BiNa3Se4 (I-43m) | DFT (r2SCAN) | volume 26.8 Å³/atom